Simulation summary

amorphous Si3N4 with 4.3 NH2 and 4.3 NH per nm², reaction N-H* + MoCl5 → N-MoCl4* + HCl at a full inhibitor layer of CF3C2H4SH (bound by CF3C2H4SH + NH2* → C3H4SF3* + NH3; 3.4 per nm²), 1.16 nm² cell, gas at 10 Pa | transition-state theory on optB88-vdW//r²SCAN+rVV10 (remark: not checked against measurements; from a constrained structure, not a true saddle; its edge-sharing tetrahedra may be unusually reactive; one patch of a glass that a learned potential made; the separated products may be too high; the slab has a lower form; with estimated vibrations) | log10(net TOF / s⁻¹) at 250 °C, without competing reactions -7.8 | log10(net TOF / s⁻¹) at 400 °C, without competing reactions -6.5 | log10(net TOF / s⁻¹) at 550 °C, without competing reactions -5.7
an isolated pair of neutral Fe and Kr atoms, lowest electronic state found, relative to the separate atoms | scalar-relativistic ωB97M-V (remark: not checked against measurements) | pair interaction energy at an interatomic distance of 0.6 Å 860.2 eV | pair interaction energy at an interatomic distance of 0.7 Å 506.4 eV | pair interaction energy at an interatomic distance of 0.8 Å 302.0 eV | pair interaction energy at an interatomic distance of 0.9 Å 181.3 eV | pair interaction energy at an interatomic distance of 1 Å 114.3 eV | pair interaction energy at an interatomic distance of 1.1 Å 73.22 eV
amorphous In-Ga-Zn oxide (In:Ga:Zn = 3:1:1), O atom (bonded to 2 In and 2 Zn; 3.45 Å from the defect) at interstitial H (charge -1; as a hydroxyl; nearest metals Ga at 2.4 Å, Zn at 2.7 Å, Ga at 2.8 Å, Zn at 2.8 Å and Zn at 3.0 Å) | r²SCAN (remark: not checked against measurements; a learned potential made the glass; it may ionize in a larger cell; metals trap two of the electrons, and in HSE06 such forms are almost never as stable as charge +1; includes a lasting rearrangement of the glass; without the cell's charged background, about 0.2 eV higher per unit of positive charge; with the core hole its sign may differ) | O 1s binding energy shift without final-state effects, relative to the O average in the defect-free film 0.68 eV | ΔE<sub>B</sub>(O 1s, initial state) with respect to the same site in the defect-free cell 0.14 eV
InGaZnO<sub>4</sub> (P2/m), complex formed by nitrogen substituting for oxygen and a vacant indium site (N<sub>O</sub>–Va<sub>In</sub>), Ga and Zn ordered in rows, charge +4, C1 symmetry, local vibrational mode: the 2nd highest of 5 | r²SCAN (remark: the structure may be metastable in r2SCAN) | fraction of the mode's kinetic energy localized on the defect's N atom 0.58 | squared amplitude of the normalised mass-weighted eigenvector on one O atom at a distance of 1.24 Å from the defect N 0.25 | squared amplitude of the normalised mass-weighted eigenvector on one O atom at a distance of 1.23 Å from the defect N 0.14
gaseous Ni(CO)3(NCMe), name: (acetonitrile)tricarbonylnickel | ωB97X-D3(BJ) | Hirshfeld charge q(Ni) -0.07 e | net charge on each carbonyl ligand from Hirshfeld population analysis -0.03 e | Hirshfeld charge on the acetonitrile ligand 0.18 e
amorphous HfAl2O5, reaction Al-O + NH3 → Al-NH2 + H-O of one molecule with one Al-O bond, at one 1.82 Å bond picked as typical, with the attacked Al bonded to 5 O, and the leaving O to 3 Al at angles of 98° and 132° to the bond, in the product | r²SCAN+rVV10 (remark: a learned potential made the glass; other bonds change too; the attacked bond doesn't fully break) | d(Al–O) between the attacked and leaving atoms 1.97 Å | Al(attacked)–N(molecule) distance 1.92 Å | distance between the attacking molecule's nitrogen and the transferring hydrogen 2.36 Å | distance of the transferred hydrogen atom from the leaving oxygen atom 0.98 Å
rearranged form of amorphous SiO2 with F, one impact of a neutral 5 eV Cl atom, incident along the normal, aimed at a point 0.1 Å from the highest Si atom, on a line that passes 0.89 Å from F 0.8 Å above the top and 0.10 Å from Si 0.4 Å below the top, slab at 0 K, depths below the host's highest atom, negative above it | r²SCAN molecular dynamics (remark: one trajectory, not a mean; a learned potential made the glass) | kinetic energy of the projectile at t = 1.3 fs 5.05 eV | kinetic energy of the projectile at t = 13.3 fs 5.05 eV | kinetic energy of the projectile at t = 25.4 fs 4.53 eV | kinetic energy of the projectile at t = 35.2 fs 2.71 eV | kinetic energy of the projectile at t = 42.4 fs 1.61 eV | kinetic energy of the projectile at t = 70.4 fs 0.59 eV
SiGe:B (F-43m, N_B = 8.7×10²⁰ cm⁻³, 3.7% of Si sites), ordered alloy, periodic array of neutral dopants, at the undoped r2SCAN lattice, no spin-orbit coupling | r²SCAN (remark: not checked against measurements) | hole–dopant scattering potential (rms matrix element × cell volume) for states 0.65 Å⁻¹ apart and 0.43 eV from the band edge 16 eV Å³
gas-phase reaction BiH2(OSiMe3) → BiH + SiMe3(OH) | transition-state theory on ωB97M-V//PBE0-D3(BJ) (remark: not checked against measurements; the products need a change of spin) | base-10 logarithm of the high-pressure limiting rate constant (in s⁻¹) at 200 °C -4.7 | base-10 logarithm of the high-pressure limiting rate constant (in s⁻¹) at 300 °C -1.6 | base-10 logarithm of the high-pressure limiting rate constant (in s⁻¹) at 400 °C 0.7
diamond cubic Si (Fd-3m), silicon vacancy (Va<sub>Si</sub>), charge +1, spin 1/2, about D2d symmetry, nucleus: Si with 3 Si at 2.34 to 2.40 Å, with the most spin, mean of 4 alike | DD-PBE0 on HSE06 geometries (remark: the ground state is unsure; may not be the lowest state of this charge; not fully relaxed; not the lowest state that a search found; the isotropic part lacks core polarization) | Fermi-contact hyperfine coupling a for silicon-29 -102 MHz | axial spin-dipolar term b of the ²⁹Si A-tensor (A∥ = a<sub>iso</sub> + 2b) -15.6 MHz
clean TiN(100), ordered monolayer of the phosphonic acid C4H11O3P (R-PO(OH)2 → RPO3* + H2, R = butyl), 4.48 molecules per nm², 2 per cell | rev-vdW-DF2 (remark: this kind of calculation missed its lab check; such changes were mostly too negative) | ΔΦ 1.78 eV
adsorbed CH<sub>3</sub>N(CH)CH<sub>2</sub> on Ir(111) | rev-vdW-DF2 | shortest C-Ir distance (adsorbate C, surface Ir) 2.04 Å | shortest N-Ir distance (adsorbate N, surface Ir) 2.11 Å | longest C–N bond in the adsorbed species 1.50 Å
t-phase (P42/nmc) HfO<sub>2</sub> with La and Gd dopants on 3.12% and 3.12% of the cation sites and compensating vacancies on 1.56% of the O sublattice, stress-free, one quasi-random Hf30LaGdO63 cell | r²SCAN+rVV10 (remark: the tetragonal cell is distorted, and is tetragonal only on average) | Born effective charge Z* of La (average) 4.20 e | Born effective charge Z* of Hf (average) 5.22 e | Born effective charge Z* of Gd (average) 4.06 e | Born effective charge Z* of O (average) -2.61 e
Na–Sr pair (neutral atoms, isolated), lowest electronic state found, spin-unrestricted | scalar-relativistic r²SCAN | number of excess majority-spin electrons at a distance of 3 Å 1 | number of excess majority-spin electrons at a distance of 3.25 Å 1 | number of excess majority-spin electrons at a distance of 3.5 Å 1
MoP (P-6m2), suspended (0001)-oriented film, 1.11 nm in thickness,, 7 atomic layers, both faces P-terminated | r²SCAN | Fermi-level DOS per atom 0.285 states/(eV atom)
rutile GeO<sub>2</sub>, complex formed by arsenic substituting for germanium and fluorine substituting for oxygen (As<sub>Ge</sub>–F<sub>O</sub>), in its lowest form at each charge | DD-r²SCAN (remark: the pair may not be bound; its two charges lie on unlike sites or axes; not checked against measurements) | ε(2+/0) − E<sub>v</sub> 3.57 eV | d(E<sub>T</sub> − E<sub>V</sub>)/dp, +2/0 level 25 meV/GPa | d(E<sub>C</sub> − E<sub>T</sub>)/dp, +2/0 level 27 meV/GPa
amorphous In-Ga-Zn oxide (In:Ga:Zn = 1:3:2), O atom (bonded to 2 In and 2 Ga; 3.89 Å from the defect) at an O vacancy (charge 0; the missing O was bonded to 2 In, 1 Ga and 1 Zn; nearest metals In at 1.8 Å, In at 1.9 Å, Ga at 2.2 Å, Zn at 2.5 Å and Ga at 3.6 Å) | LAK on r²SCAN geometries (remark: such values missed their lab check; a learned potential made the glass) | C_Q(¹⁷O) 1.86 MHz
encounter complex in the gas-phase silyl-transfer reaction between RuCl2(CO)3 and Si2H6 yielding Ru(SiH3)Cl(CO)3 and SiH3Cl, singlet | PW6B95-D3(BJ)//ωB97X-D3(BJ) (remark: not checked against measurements) | H<sub>rel</sub> (298 K, separated reactants as zero) -74.5 kJ/mol
amorphous In2O3, O atom (bonded to 3 In; 3.22 Å from the defect) at interstitial H (charge +1; as a hydroxyl; nearest metals In at 2.5 Å, In at 2.6 Å, In at 2.9 Å, In at 3.1 Å and In at 3.3 Å) | LAK on r²SCAN geometries (remark: such values missed their lab check; a learned potential made the glass; the structure isn't a minimum in HSE06) | C_Q(¹⁷O) 4.69 MHz
dissociative electron attachment to gas-phase TaOI yielding TaI⁻ + O | PBE0-D3(BJ)//ωB97X-D3(BJ) (remark: not checked against measurements; a ground state's spin is unsure) | E<sub>th</sub> (thermochemical, 0 K) 6.55 eV
Ca-V codoped zincblende AlN with 8.33% and 4.17% of the cations replaced, respectively, stress-free, one quasi-random Al42Ca4V2N48 cell | r²SCAN (remark: not checked against measurements) | energy relative to the wurtzite phase 104.6 meV per formula unit
bare ruthenium(0001), tricarbonyl(trimethylenemethane)ruthenium adsorbed on a full inhibitor layer of isopropanol (bound by iPrOH → C3H7O* + ½ H2; 3.8 per nm²), less one molecule per cell,, 1.57 nm² cell | r²SCAN+rVV10 (remark: the inhibitors move aside, over an unknown barrier) | shortest C–Ru distance between the molecule and the surface (C in the molecule, Ru in the surface) 1.92 Å | z(Ru, precursor) − z(top heavy atom, undisturbed layer) -1.4 Å | total Bader charge of the adsorbed molecule -1.28 e
transition state of the gas-phase oxidative addition Pt(CH3)2(cod) + NH3 → PtH(CH3)2(NH2)(cod), singlet path; cod: 1,5-cyclooctadiene | ωB97X-D3(BJ) | r(N–H) for the bond being broken 1.60 Å | Mayer bond order for the N-H bond being cleaved 0.31 | length of the forming Pt–N bond 2.13 Å | Mayer bond order of the developing platinum–nitrogen bond 0.54 | length of the forming Pt–H bond 1.57 Å | Mayer bond order of the developing platinum–hydrogen bond 0.70
amorphous TiO2 with 4.1 OH per nm², carrying the product of O-H* + Ru(tmm)(CO)3 → O-Ru(CO)3(tmm·H)*, H2 adsorbed, 1.46 nm² cell, gas at 10 Pa | transition-state theory on optB88-vdW//r²SCAN+rVV10 (remark: not checked against measurements; one patch of a glass that a learned potential made) | log10 θ<sub>eq</sub> of the intact molecule at 250 °C, neglecting reactions -8.5
C-doped tetragonal HfO<sub>2</sub> (P42/nmc) with 6.25% of the cation sites substituted, stress-free, one quasi-random Hf30C2O64 cell | LDA (remark: the same calculation in r2SCAN+rVV10 missed its lab check; the tetragonal cell is distorted, and is tetragonal only on average) | E − E_Pca2_1 24.5 meV per formula unit
fluorinated wurtzite ZnO(10-10) with 11.9 F/nm², reaction Zn* + F* + Htfac(g) → Zn(tfac)* + HF(g) (tfac = trifluoroacetylacetonate) at a top Zn atom (originally bonded to 4 F and 1 O), 1.34 nm² cell | HSE06-D3(BJ)//r²SCAN+rVV10 (remark: not checked against measurements; the surface is metastable, as it has a lower form) | ΔE<sub>rxn</sub> for the ligand-uptake step -0.30 eV
ZrO<sub>2</sub> (P4<sub>2</sub>/nmc), tetragonal structure, in tension along [001], other stresses relaxed | r²SCAN (remark: past the first instability in r2SCAN) | relative change in volume ΔV/V<sub>0</sub> under 20% tensile strain 16.8 % | relative change in volume ΔV/V<sub>0</sub> under 22.5% tensile strain 19.0 %
*CH<sub>3</sub>CH<sub>2</sub>CH<sub>2</sub>CH<sub>2</sub> → *CH<sub>3</sub>CH<sub>2</sub>CH<sub>2</sub>CH + *H on the Al/Ni-terminated NiAl(110) facet | optB88-vdW//rev-vdW-DF2 (remark: the same calculation in rev-vdW-DF2 missed its lab check) | forward barrier E<sub>a</sub>,fwd, referenced to the adsorbed reactant 0.85 eV
substitutional defect Ni_Te in an unsupported 2H-MoTe<sub>2</sub> sheet one monolayer thick | r²SCAN+rVV10 with spin–orbit coupling (remark: such values missed their lab check) | ε(−/2−) − E<sub>v</sub> 1.52 eV | E<sub>c</sub> − ε(−/2−) -0.48 eV | ε(-1/-2) vs. vacuum -3.42 eV
polar orthorhombic (Pca21) ZrO2 with uncompensated vacancies on 1.56% of the O sites, (111) film at +2% biaxial strain, Zr32O63 cell | PBEsol (remark: not checked against measurements) | a 5.298 Å | cell parameter b 5.094 Å | lattice constant c 5.095 Å
3-atom ruthenium nucleus on the surface of monolayer WSe<sub>2</sub>, lowest flat-lying form | r²SCAN+rVV10 (remark: the flat form isn't level) | min. d(Ru–Ru), intracluster 2.22 Å | shortest adsorbate–Se(surface) distance 2.29 Å | net Bader charge of the cluster 0.31 e | net spin magnetization of the cluster by Hirshfeld partitioning 3.7 μB | adhesion energy from a single-point free-cluster reference at the supported geometry (positive if bound) 2.56 eV
RhCl(CO)2 + (CH3)2NNH2 → Rh(CH3N(CH3)NH)(CO)2 + HCl (protonolysis, gas phase) | r²SCAN-D4//ωB97X-D3(BJ) (remark: the same calculation in ωB97M-V missed its lab check on activation energies; the saddle lies below the separated products) | ΔH‡(298 K) relative to separated reactants on the singlet surface -60.3 kJ/mol